Si at the Σ5 symmetric tilt GB in bcc W with boundary plane (310) and tilt axis [001] (interstitial, 1.26 solute atoms per nm²) was studied in PBEsol + Landauer transport (remark: the same calculation in r2SCAN missed its lab check on pure metals' clean boundaries; may not be converged), where its added area-specific resistance vs. the undoped boundary equals 0.010 fΩ m², its area-specific resistance equals 1.03 fΩ m², its mean electron reflectivity equals 49.6 % and its G/A (Landauer) equals 0.4799 ×10¹⁵ S/m².

Ti-for-Si substitution at the (011) twin boundary of MnP-structure NiSi (1.51 solute atoms per nm²) was studied in PBEsol + Landauer transport (remark: the same calculation in r2SCAN missed its lab check on pure metals' clean boundaries; the solute hardly binds there; the solute's site lies off the boundary plane; may not be converged), where its added area-specific resistance vs. the undoped boundary equals 0.060 fΩ m², its area-specific resistance equals 1.84 fΩ m², its mean electron reflectivity equals 51.2 % and its G/A (Landauer) equals 0.2781 ×10¹⁵ S/m².

Within r²SCAN + Landauer transport, Mg at the Σ = 9 (221)[1-10] symmetric tilt grain boundary in fcc Ir (substituting for Ir, 1.13 solute atoms per nm²) (remark: this method missed its lab check on pure metals' clean boundaries; may not be converged) is found to have an added area-specific resistance vs. the undoped boundary of 0.082 fΩ m², an area-specific resistance of 0.716 fΩ m², a mean electron reflectivity of 58.3 % and a G/A (Landauer) of 0.8147 ×10¹⁵ S/m².

Within LAK + Landauer transport, a RuAl bicrystal (CsCl structure type) with Al atoms replaced by Ni at its Σ9 (221)[1-10] symmetric tilt boundary (1.25 solute atoms per nm²) (remark: the same calculation in r2SCAN missed its lab check on pure metals' clean boundaries; may not be converged) is found to have an added area-specific resistance vs. the undoped boundary of 0.174 fΩ m², an area-specific resistance of 1.07 fΩ m², a mean electron reflectivity of 59.6 % and a G/A (Landauer) of 0.5550 ×10¹⁵ S/m².

Within r²SCAN + Landauer transport, Mg at the Σ19 (331)[1-10] symmetric tilt grain boundary in fcc Al (substituting for Al, 2.88 solute atoms per nm²) (remark: this method missed its lab check on pure metals' clean boundaries; may not be converged) is found to have an added area-specific resistance vs. the undoped boundary of 0.061 fΩ m², an area-specific resistance of 0.434 fΩ m², a mean electron reflectivity of 37.4 % and a G/A (Landauer) of 0.8604 ×10¹⁵ S/m².

Within LAK + Landauer transport, the Σ7 (111) twist GB in fcc Cu containing N (interstitial, 2.58 solute atoms per nm²) (remark: the same calculation in r2SCAN missed its lab check on pure metals' clean boundaries; may not be converged) is found to have an added area-specific resistance vs. the undoped boundary of 0.429 fΩ m², an area-specific resistance of 0.533 fΩ m², a mean electron reflectivity of 37.3 % and a G/A (Landauer) of 0.6990 ×10¹⁵ S/m².

Within r²SCAN + Landauer transport, Ag at the Σ13 (510) symmetric tilt boundary with a [001] tilt axis in bcc molybdenum (substituting for Mo, 3.95 solute atoms per nm²) (remark: this method missed its lab check on pure metals' clean boundaries; may not be converged) is found to have an added area-specific resistance vs. the undoped boundary of 0.454 fΩ m², an area-specific resistance of 1.04 fΩ m², a mean electron reflectivity of 56.3 % and a G/A (Landauer) of 0.5401 ×10¹⁵ S/m².

Within PBEsol + Landauer transport, Ag at the Σ = 9 (221)[1-10] symmetric tilt grain boundary in fcc Rh (substituting for Rh, 2.31 solute atoms per nm²) (remark: the same calculation in r2SCAN missed its lab check on pure metals' clean boundaries; may not be converged) is found to have an added area-specific resistance vs. the undoped boundary of 0.048 fΩ m², an area-specific resistance of 0.455 fΩ m², a mean electron reflectivity of 50.5 % and a G/A (Landauer) of 1.110 ×10¹⁵ S/m².

Within r²SCAN + Landauer transport, F at the (11-24)[1-100] symmetric tilt boundary in hexagonal close-packed Ru (substituting for Ru, 1.55 solute atoms per nm²) (remark: this method missed its lab check on pure metals' clean boundaries; may not be converged) is found to have an added area-specific resistance vs. the undoped boundary of 0.034 fΩ m², an area-specific resistance of 0.776 fΩ m², a mean electron reflectivity of 57.8 % and a G/A (Landauer) of 0.7445 ×10¹⁵ S/m².

Within PBEsol + Landauer transport, substitutional Co on the Ni site at the Σ5(210)[001] symmetric tilt grain boundary of CsCl-type NiAl (1.36 solute atoms per nm²) (remark: the same calculation in r2SCAN missed its lab check on pure metals' clean boundaries; the solute hardly binds there; the solute's site lies off the boundary plane; what a magnetic solute adds depends strongly on the functional; the functionals differ on the solute's moment; may not be converged; its magnetic state is unsure) is found to have an added area-specific resistance vs. the undoped boundary of 0.068 fΩ m², an area-specific resistance of 0.851 fΩ m², a mean electron reflectivity of 46.6 % and a G/A (Landauer) of 0.5468 ×10¹⁵ S/m².